crystal; space group; system; theory; remark; result
removal of one oxygen atom from an isolated SbOBr2 molecule to leave SbBr2; -; -; ωB97M-V//ωB97X-D3(BJ); not checked against measurements; BDE at 0 K 2.89 eV
amorphous InGaZnO4 of low density (4.75 g/cm³); -; "O atom (bonded to 2 In and 1 Ga; 3.16 Å from the defect) at an O vacancy holding two H (charge +2; as one H on metal and a hydroxyl; the missing O was bonded to 1 In, 1 Ga and 1 Zn; nearest metals Ga at 1.8 Å, In at 2.1 Å, Zn at 2.6 Å, Ga at 3.1 Å and Zn at 3.8 Å)"; LAK on r2SCAN geometries; "such values missed their lab check; a learned potential made the glass; the sign means little, as η is near 1"; ¹⁷O NMR quadrupolar coupling parameter C_Q 4.21 MHz
(001)-oriented monoclinic HfO2 between (001)-oriented Ti3AlC electrodes; -; "C atom (bonded to 6 Ti at 2.02 to 2.10 Å; 2.9 Å from the defect's centre; 2.0 Å into the electrode from the electrode's outer plane) at interstitial H (4.1 Å into the electrode from the electrode's outer plane) in a stack"; PBEsol ΔSCF on r2SCAN geometries; "atoms' shifts narrowly missed their lab check; one small model of the interface; the stack's own moments are left out"; "C 1s chemical shift relative to the same atom in the absence of the defect 0.03 eV; initial-state contribution to the C 1s core-level shift relative to the same atom without the defect 0.03 eV; screening part of the defect-induced C 1s core-level shift (same atom, with vs. without the defect) 0.00 eV"
adsorbed Ru(c-CH2CHCHCHCHCH)(CO)3 on Ru(0001); -; -; RPBE//rev-vdW-DF2; "the same calculation in rev-vdW-DF2 missed its lab check; some starts fell apart, so it may be short-lived"; E_form using solid Ru and CH4, H2O and H2 gases as references 12.34 eV
ligand redistribution Nb(CH3)3Cl2(g) + Si2H6(g) → NbH(CH3)3Cl(g) + SiH3SiH2Cl(g); -; -; ωB97X-D3(BJ); -; "change in entropy from reactants to products at 298 K and 1 bar 22.5 J/(mol K); ZPE correction to ΔH_rxn 0.6 kJ/mol"
isolated neutral Cr–Se atom pair; -; pair energy minus the sum of the isolated-atom energies, lowest state found; scalar-relativistic CCSD(T); not checked against measurements; "E_int at R = 1.5 Å 9.411 eV; E_int at R = 1.6 Å 4.820 eV; E_int at R = 1.8 Å -0.230 eV"
α-Ge; -; substitutional nitrogen atom next to oxygen at an interstitial site, lowest formation energy configuration for each q; HSE06; -; "formation enthalpy change ΔHf of the defect (q = -1, EF = E_VBM) at -1.5% hydrostatic volumetric strain -52 meV; formation enthalpy change ΔHf of the defect (q = -1, EF = E_VBM) at +1.5% hydrostatic volumetric strain 43 meV; ΔEf at -2% biaxial strain in the (001) plane, lowest-energy defect orientation, q = -1, EF = E_VBM -236 meV; ΔEf at +2% biaxial strain in the (001) plane, lowest-energy defect orientation, q = -1, EF = E_VBM -140 meV; formation energy at -1% strain under [110] uniaxial stress relative to the unstrained crystal, charge state -1, energetically most favourable orientation, Fermi level at the valence band maximum -199 meV; formation energy at +1% strain under [110] uniaxial stress relative to the unstrained crystal, charge state -1, energetically most favourable orientation, Fermi level at the valence band maximum -138 meV"
hydroxylated m-HfO2(-111) with terminal and bridging OH coverages of 2.3 and 2.3 nm⁻²; -; "C atom (in C9H17HfN2; bonded to 3 H and N; one of 4 alike) of the adsorbed product of the step O-H* + HfCp(NMe2)3 → O-Hf(C5H5)(NMe2)2* + HNMe2, surface coverage 0.76 nm⁻²"; HSE06 ΔSCF on r2SCAN+rVV10 geometries; "its lab check passed, but had no case like this; the product may have lower forms"; binding energy Eb of the carbon 1s level with respect to the vacuum level of the surface without adsorbates (calibrated to one measured line) 290.28 eV
amorphous SiO2 with 4.1 OH per nm²; -; "etch step (*O)SiF3 + HF(g) + HF(g) → *OH + HF(g) + SiF4(g) (HF breaking the last Si-O back bond, with a second HF as the proton's relay; once the site has reacted with 2 HF), at a site where one Si atom starts bonded to F at 1.56, F at 1.57, F at 1.57, O at 1.60 Å, 1.45 nm² cell"; transition-state theory on RPBE//r2SCAN+rVV10; "r2SCAN+rVV10 missed its lab check on barriers; a higher saddle may lie on the way; one patch of a glass that a learned potential made; one site of one small amorphous model; the products lie above the transition state; the surface is metastable, as it has a lower form"; "log10 of the rate coefficient in s⁻¹ for crossing the activation barrier from the adsorbed state, 25 °C -5.3; log10 of the rate coefficient in s⁻¹ for crossing the activation barrier from the adsorbed state, 250 °C 1.6"
amorphous InZnO_x (In/Zn = 1/1); -; "O atom (neighbours Zn at 1.93 Å (which has 4 O), In at 2.08 Å (5 O), Zn at 2.12 Å (4 O), In at 2.24 Å (6 O); 2.93 Å from the defect) at an O vacancy (charge +2; the missing O was bonded to 1 In and 3 Zn; nearest metals Zn at 2.3 Å, Zn at 2.3 Å, Zn at 2.5 Å, In at 2.5 Å and Zn at 3.0 Å)"; LAK with a full core hole on r2SCAN geometries; "such values missed their lab check; a learned potential made the glass"; "shift in the O K-edge absorption threshold with respect to the same atom without the defect -0.07 eV; ΔE_centroid (O K-edge XAS, relative to the same atom without the defect) 0.13 eV"
thermal ALD of Rh on Rh(111) from Rh(acac)(cod), then AlH3(N(CH3)3); -; doses: 10 Pa for 2 s then 100 Pa for 10 s, with 5 s purges, acac: acetylacetonate, cod: 1,5-cyclooctadiene; a mean-field microkinetic model on RPBE//rev-vdW-DF2 (worse than guessing on published processes); "this model missed its lab check; the model has no sink for the precursor's carbon, so any that stays limits growth; no growth of Rh, with solid RhAl favoured; that may be false, as this functional puts deposition too far uphill; the co-reactant alone keeps depositing its own metal"; net per-cycle Rh growth at 100 °C 0.00 atoms/nm²
4H-CSi; -; nickel incorporated on the carbon sublattice, 4H phase, neutral defect at the cubic (k) C site, averaged over crystal directions; HSE06 (partly with r2SCAN force constants) + T-matrix and Boltzmann transport; "the same calculation in r2SCAN missed its lab check; from a small supercell, whose images affect the defect strongly"; "defect concentration nd that lowers κL by 10% at room temperature 7.7e+17 cm^-3; defect concentration nd that lowers κL by 50% at room temperature 1.9e+19 cm^-3"
wurtzite GaN; -; zinc incorporated on the gallium sublattice, spin magnetic moments of 1 and 0 μB in charge states 0 and -1, respectively; DD-r2SCAN; -; "offset ΔQ of the potential energy curve minima for charge states 0 and -1 1.76 amu^½ Å; max. atomic displacement, 0/-1 0.15 Å"
hydrogen transfer from adsorbed hfac to the Ir(211) surface to form CF3C(O)CC(CF3)O* + H*; -; hfac: hexafluoroacetylacetonate; harmonic transition-state theory on optB88-vdW//rev-vdW-DF2; the same calculation in rev-vdW-DF2 missed its lab check on barriers; "log10 of the forward rate constant in s⁻¹ at 200 °C 5.5; log10 of the forward rate constant in s⁻¹ at 300 °C 6.8; log10 of the forward rate constant in s⁻¹ at 400 °C 7.7; log10 of the reverse rate coefficient in s⁻¹ per surface site at 300 °C, for unit coverages of the reacting species 3.8"
single manganese adatom on a bare AlN(10-10) surface; -; -; transition-state theory on HSE06//r2SCAN+rVV10 with r2SCAN+rVV10's prefactor; the same calculation in r2SCAN+rVV10 missed its lab check on barriers; "k_hop per path along the easiest direction (T = 25 °C) 660000 s⁻¹; k_hop per path along the easiest direction (T = 100 °C) 1.4e+07 s⁻¹; k_hop per path along the easiest direction (T = 250 °C) 4.5e+08 s⁻¹; k_hop per path along the easiest direction (T = 400 °C) 3.1e+09 s⁻¹"
rhombohedral AlLaO3; -; lanthanum vacancy, lowest formation energy configuration for each q; DD-r2SCAN; "rough, as the host's stress is far from linear; the supercell may bias an open shell's anisotropy; not checked against measurements"; "formation energy shift per percent of tensile biaxial (001) strain, q = -1, at EF = EV -1 meV/%; strain derivative of the defect formation energy for uniaxial stress along [100] (tensile strain positive), charge state -1, EF at the VBM, minimum over defect orientations -22 meV/%; strain coefficient of the formation energy (tension positive) for uniaxial loading along [100] with free lateral relaxation, most positive over orientations, charge -1, Fermi level at EV 43 meV/%"
N at the Σ5 (210)[001] symmetric tilt grain boundary in fcc Cu; -; interstitial, 1.17 solute atoms per nm²; r2SCAN; -; "shortest N–Cu interatomic distance 1.94 Å; nitrogen solute charge by Bader partitioning -1.24 e; increase in normal expansion over the pure, solute-free grain boundary 0.08 Å"
TiO2 glass; -; reaction Ti-O + H2 → Ti-H + H-O of one molecule with one Ti-O bond, single 1.87 Å bond picked for low TS energy, attacked Ti 5-fold coordinated by O, leaving O 3-fold coordinated by Ti with its other bonds at 101° and 124° to this one; r2SCAN on r2SCAN+rVV10 geometries; "not checked against measurements; a learned potential made the glass; other bonds change too; the search is unsure in glasses with a metal"; energy of the unreacted molecule adjacent to the bond vs. the isolated molecule and guest-free glass 0.81 eV
trigonal CW2; P-31m, No. 162; Mo_{i} diffusion; PBEsol on r2SCAN geometries; not checked against measurements; "migration energy in the (001) plane 0.96 eV; Em (3D) 1.27 eV; E_sol of Mo at the highest saddle point (μ_Mo = E_bulk) 6.78 eV"
hydroxylated monoclinic ZrO2(-111), with 2.3 terminal OH, 2.3 bridging OH and 2.3 H2O per nm²; -; band of the O-H stretch of hydrogen-bonded OH2 bonded to Zr (3 modes per cell), 1.3 nm² cell; PBEsol; such values missed their lab check in r2SCAN+rVV10; intensity-weighted average harmonic wavenumber 2622 cm^-1
beta-N4Si3; -; nitrogen vacancy, charge 0, spin 1/2, on the N site with 3 Si at a mean 1.73 Å, about Cs symmetry, nucleus: N with 3 Si at 1.72 to 1.75 Å, 4.59 Å from the atom with the most spin; r2SCAN on HSE06 geometries; in a test radical the isotropic part was over 25% off the all-electron value; "¹⁴N Fermi contact hyperfine constant 22.0 MHz; dipolar hyperfine coupling T of ¹⁴N (A∥ = A_iso + 2T) 3.07 MHz"
reaction TiI4* + AlCl2* → AlCl2I* + TiI3* on the Al-terminated Al3Ti(110) surface; -; -; harmonic transition-state theory on r2SCAN+rVV10//rev-vdW-DF2; "the same calculation in rev-vdW-DF2 missed its lab check on barriers; may include the slab's own magnetism"; "log10(kf/s⁻¹) at 200 °C, per site at unit coverages 9.7; log10(kf/s⁻¹) at 300 °C, per site at unit coverages 10.2; log10(kf/s⁻¹) at 400 °C, per site at unit coverages 10.5; log10 of the reverse rate coefficient in s⁻¹ per surface site at 300 °C, for unit coverages of the reacting species 9.1"
bare W(110); -; "C atom (bonded to 3 H and Si; one of 5 alike) of intact adsorbed SiMe3(NHSiMe3), coverage 0.88 per nm²"; r2SCAN ΔSCF on r2SCAN+rVV10 geometries; "not checked against measurements; at best metastable, as a reacted form is lower"; initial-state part of the C 1s shift (relative to C bonded to 3 H and Si in gaseous SiMe3(NHSiMe3), after adding the adsorbate-free surface's work function) 1.71 eV
cubic Dy2O3; -; tantalum incorporated on the dysprosium sublattice, 24d site, 6-fold O coordination, mean distance 2.28 Å; r2SCAN with HSE06 band edges; -; "upper limit of the stable charge-state range 2 e; lowest stable defect charge state -1 e"
cubic Mo; Im-3m, No. 229; freestanding (100) thin film (t = 0.63 nm), number of atomic layers: 4, T: 300 K, transport axis: [001]; PBEsol + non-self-consistent spin-orbit coupling on rescaled r2SCAN geometries; "not checked against measurements; functionals differ widely on its moments"; "conductance per unit width in the ballistic limit 11.0 G₀/nm; ballistic Landauer conductance per cross-sectional area G/A 1.36 ×10¹⁵ S/m²; Sharvin conductance per unit area relative to the bulk value 1.05; σ/σ_bulk in the constant relaxation time approximation with τ = τ_bulk 0.505"
gas-phase conversion of the N,N'-dimethylacetamidinate complex Ir(Me-amd)(CO)2 to IrH(Me-amd)(NH2)(CO)2 by oxidative addition of NH3; -; Me-amd: N,N'-dimethylacetamidinate; r2SCAN-D4//ωB97X-D3(BJ); the same calculation in ωB97M-V missed its lab check on transition metals' reaction enthalpies; enthalpy of reaction at 298 K 30.2 kJ/mol
clean (110)-oriented NiAl surface; -; "surface Al atom (bonded to 6 Ni and 2 Al, and to C and Al of the adsorbate; 0.3 Å above the adsorbate-free surface's top heavy atom) beside intact adsorbed AlMe3, surface coverage 1.08 nm⁻²"; r2SCAN+rVV10; -; "Al-Ni bond length (min) 2.49 Å; max. Al-Ni bond distance 2.74 Å; d_min(Al–Al) 2.88 Å; upper end of the Al–Al bond-length range 2.89 Å; aluminum–carbon bond distance to the adsorbate 2.18 Å; bond distance r(Al–Al) to the adsorbate 2.70 Å"
dipolar dissociation (DD) channel e⁻ + HfCl(OH) → Cl⁻ + [Hf(OH)]⁺ + e⁻ (gas phase); -; -; CCSD(T)//ωB97X-D3(BJ); "not checked against measurements; the spin-orbit correction may lower a closed shell slightly too much"; thermochemical threshold Eth(0 K) 8.17 eV
trigonal Al3Pt2; P-3m1, No. 164; random distribution of aluminum vacancies, 6.0 defects per 100 lattice sites, i.e. 10% of the Al sublattice; r2SCAN on PBEsol geometries; -; "approx. Al share of PDOS(EF) 19 %; approx. Pt share of PDOS(EF) 81 %"
amorphous Ga2O3; -; "Ga atom (bonded to 5 O; 3.90 Å from the defect) at an O vacancy (charge 0; the missing O was bonded to 3 Ga; nearest metals Ga at 1.3 Å, Ga at 1.7 Å, Ga at 2.4 Å, Ga at 3.3 Å and Ga at 3.7 Å)"; r2SCAN; "such values missed their lab check; a learned potential made the glass"; "⁷¹Ga quadrupole coupling constant (C_Q) -19.9 MHz; asymmetry parameter of the nuclear quadrupole interaction 0.58"
vapor-phase SiH2 insertion into a bond of SiH2(CH3)2 producing CH3SiH(CH3)SiH3; -; -; PBE0-D3(BJ)//ωB97X-D3(BJ); "the same calculation in ωB97M-V missed its lab check on activation energies; a lower saddle may exist"; enthalpy change at 298 K from the separated reactants to the singlet activated complex of step 2 of 2 -87.8 kJ/mol
the gas-phase reaction GeCl3(NEtMe) → GeCl3(NHMe) + C2H4; -; -; CCSD(T)//PBE0-D3(BJ); not checked against measurements; reaction enthalpy at 298 K 77.8 kJ/mol